{"formula": "tetragonal Sn3Au4PdBa2", "sg": "P-4m2", "xc": "DFT-r2SCAN", "computed band gap in the presence of spin-orbit coupling [eV]": 0.00}
{"formula": "Ba3Pt", "sg": "Cmcm", "xc": "r²SCAN+rVV10", "computed band gap in the presence of spin-orbit coupling [eV]": 0.00}
{"formula": "LaHf2Ni9", "sg": "R-3m", "xc": "DFT-r2SCAN", "computed band gap in the presence of spin-orbit coupling [eV]": 0.00}
{"formula": "orthorhombic Au5Pd2Mn", "sg": "Pbam", "xc": "DFT-r2SCAN", "computed band gap in the presence of spin-orbit coupling [eV]": 0.00}
{"formula": "monoclinic Au6CuPd2", "sg": "C2/m", "xc": "DFT-r2SCAN", "computed band gap in the presence of spin-orbit coupling [eV]": 0.00}
{"formula": "TaRh2Au", "sg": "P4/mmm", "xc": "DFT-r2SCAN", "computed band gap in the presence of spin-orbit coupling [eV]": 0.00}
{"formula": "hexagonal CuV3Ta2", "sg": "P6_3/mmc", "xc": "DFT-r2SCAN", "computed band gap in the presence of spin-orbit coupling [eV]": 0.00}
{"formula": "Ba3Zn2Sn4", "sg": "C2/m", "xc": "DFT-r2SCAN", "computed band gap in the presence of spin-orbit coupling [eV]": 0.00}
{"formula": "TiTaGeC", "sg": "P-6m2", "xc": "DFT-r2SCAN", "computed band gap in the presence of spin-orbit coupling [eV]": 0.00}
{"formula": "tetragonal Al4Au8Y", "sg": "I4/mmm", "xc": "DFT-r2SCAN", "computed band gap in the presence of spin-orbit coupling [eV]": 0.00}
{"formula": "Cr3Ir7", "sg": "C2/m", "xc": "DFT-r2SCAN", "computed band gap in the presence of spin-orbit coupling [eV]": 0.00}
{"formula": "triclinic Pa9AcO20", "sg": "P-1", "xc": "DFT-r2SCAN", "computed band gap in the presence of spin-orbit coupling [eV]": 0.00}
{"formula": "hexagonal BiAuCa", "sg": "P6_3mc", "xc": "DFT-HSE06", "computed band gap in the presence of spin-orbit coupling [eV]": 0.00}
{"formula": "orthorhombic ZnAuIrMg", "sg": "Pmmm", "xc": "DFT-r2SCAN", "computed band gap in the presence of spin-orbit coupling [eV]": 0.00}
{"formula": "monoclinic GaCu2Te2Se", "sg": "Cc", "xc": "DFT-HSE06", "computed band gap in the presence of spin-orbit coupling [eV]": 0.00}
{"formula": "tetragonal SnTe3", "sg": "P4/nmm", "xc": "r²SCAN+rVV10", "computed band gap in the presence of spin-orbit coupling [eV]": 0.00}